crystal	symmetry	method	shear modulus [GPa]	Young's modulus [GPa]
MgRh2Bi	P4/nmm	DFT (PBEsol)	24	62
Fe2Pt3Al	#164	r2SCAN meta-GGA	91	238
Ti16Ge5N12	P-6m2	DFT (PBEsol)	131	328
VFe7RuPd	#99	r2SCAN meta-GGA	73	192
Sc3Co4Sn	R-3m	DFT (PBEsol)	64	168
Ca4Sc3Ir2O4	I4/mmm	r2SCAN meta-GGA	61	158
U4Zr5C9	#164	r2SCAN meta-GGA	123	299
Zr4PbO2	P63/mmc	r2SCAN meta-GGA	74	189
Sc3TiC2	#166	r2SCAN meta-GGA	59	147
ZrTiWN4	#10	r2SCAN meta-GGA	145	357
Y2Hf3	Cmcm	r2SCAN meta-GGA	35	89
Heusler Fe2TiAl	-	r2SCAN meta-GGA	113	283
CaIrB	#131	DFT (PBEsol)	28	76
SnO(SO4)	#15	r2SCAN meta-GGA	39	100
MgCdPN3	#33	r2SCAN meta-GGA	80	207
AlCr2VO6	#146	r2SCAN meta-GGA	99	260
PbGe3O8	#164	r2SCAN+rVV10	99	251
infinite-layer BaFeO2	-	r2SCAN+U	60	151
MgHgZn2Se4	I-42m	r2SCAN+rVV10	21	55
PbSb2O6-type strontium metaantimonate	#162	r2SCAN+rVV10	52	133
PbZn(BO3)2	#148	r2SCAN+rVV10	66	174
Al2TeO6	#162	r2SCAN meta-GGA	178	431
calcium ferrite (CaFe2O4)	#63	r2SCAN+U	91	233
LiCo2Al	#139	r2SCAN meta-GGA	70	176